Q: What does harmonic transition-state theory on RPBE//rev-vdW-DF2 give for the reaction Ir(C2H4)2(acac)* + H* → Ir(C2H4)2* + Hacac* on Ir(111) (Hacac: acetylacetone (enol), acac: acetylacetonate) (remark: only an estimate, as no saddle converged)?
A: The log10 of the forward rate constant in s⁻¹ (200 °C, per site at unit coverages) is 13.0, the log10 of the forward rate constant in s⁻¹ (300 °C, per site at unit coverages) is 13.1, the log10 of the forward rate constant in s⁻¹ (400 °C, per site at unit coverages) is 13.1 and the log10 of the backward rate constant in s⁻¹ (300 °C, per site at unit coverages) is 7.3.

Task: estimate the harmonic transition-state theory on rev-vdW-DF2 result for the reaction cyclo[C(C(C)(CH3))CCC(C)CHCH]* → CH3C(C)C(CC)CHCHCC* on Ru(0001) (remark: this method missed its lab check on barriers).
Answer: log10 of the forward rate constant in s⁻¹ (200 °C) 5.1, log10 of the forward rate constant in s⁻¹ (300 °C) 6.5, log10 of the forward rate constant in s⁻¹ (400 °C) 7.6 and log10 of the backward rate constant in s⁻¹ (300 °C) 4.5

Q: What does harmonic transition-state theory on optB88-vdW//rev-vdW-DF2 give for the reaction MoO2(acac)2* → MoO2(acac)* + acac* on Mo(321) (acac: acetylacetonate) (remark: the same calculation in rev-vdW-DF2 missed its lab check on barriers; the barrier may be far too high, as the path may not begin at the reactant's lowest pose; the saddle is mainly another motion than the bond's breaking)?
A: The log10 of the forward rate constant in s⁻¹ (200 °C) is 0.4, the log10 of the forward rate constant in s⁻¹ (300 °C) is 2.6, the log10 of the forward rate constant in s⁻¹ (400 °C) is 4.0, the log10 of the backward rate constant in s⁻¹ (300 °C, per site at unit coverages) is -15.0 and the log10 of the reaction probability per collision from the gas (300 °C) is 0.0.

Task: estimate the harmonic transition-state theory on optB88-vdW//rev-vdW-DF2 result for the reaction Ti(N(CH3)2)2(NH)* → Ti(N(CH3)2)2N* + H* on N/Ti-terminated TiN(100) (remark: the same calculation in rev-vdW-DF2 missed its lab check on barriers).
Answer: log10 of the forward rate constant in s⁻¹ (200 °C) 0.2, log10 of the forward rate constant in s⁻¹ (300 °C) 2.3, log10 of the forward rate constant in s⁻¹ (400 °C) 3.7 and log10 of the backward rate constant in s⁻¹ (300 °C, per site at unit coverages) 6.7

Task: estimate the harmonic transition-state theory on rev-vdW-DF2 result for the reaction CHCC* → CH* + C2* on Si-terminated NiSi2(111) (remark: this method missed its lab check on barriers; the surface itself rearranges; a much lower path may exist).
Answer: log10 of the forward rate constant in s⁻¹ (200 °C) -7.4, log10 of the forward rate constant in s⁻¹ (300 °C) -3.9, log10 of the forward rate constant in s⁻¹ (400 °C) -1.4 and log10 of the backward rate constant in s⁻¹ (300 °C, per site at unit coverages) 4.7

Q: What does harmonic transition-state theory on optB88-vdW//rev-vdW-DF2 give for CCHCHCHCCH2CH2CO* + O* -> CCHCHCHCCHCH2CO* + OH* on Rh (111) (remark: the same calculation in rev-vdW-DF2 missed its lab check on barriers)?
A: The log10 of the forward rate constant in s⁻¹ (200 °C, per site at unit coverages) is 1.4, the log10 of the forward rate constant in s⁻¹ (300 °C, per site at unit coverages) is 3.5, the log10 of the forward rate constant in s⁻¹ (400 °C, per site at unit coverages) is 5.0 and the log10 of the backward rate constant in s⁻¹ (300 °C, per site at unit coverages) is 4.8.

Q: What does harmonic transition-state theory on r2SCAN+rVV10//rev-vdW-DF2 give for the reaction CH2OH* → CH2* + OH* on Al/Ni-terminated NiAl(110) (remark: the same calculation in rev-vdW-DF2 missed its lab check on barriers)?
A: The log10 of the forward rate constant in s⁻¹ (200 °C) is 8.5, the log10 of the forward rate constant in s⁻¹ (300 °C) is 9.4, the log10 of the forward rate constant in s⁻¹ (400 °C) is 10.0 and the log10 of the backward rate constant in s⁻¹ (300 °C, per site at unit coverages) is 2.2.

Task: estimate the harmonic transition-state theory on r2SCAN+rVV10//rev-vdW-DF2 result for SiH3OC(CH3)(CHC(CH3)(O))(a) → SiH2OC(CH3)(CHC(CH3)(O))(a) + H(a) on CoSi2 (110) with Co/Si termination (remark: the same calculation in rev-vdW-DF2 missed its lab check on barriers; a lower, chelated state may have been missed; it probably has a faster way to split).
Answer: log10 of the forward rate constant in s⁻¹ (200 °C) 10.9, log10 of the forward rate constant in s⁻¹ (300 °C) 11.2 and log10 of the forward rate constant in s⁻¹ (400 °C) 11.3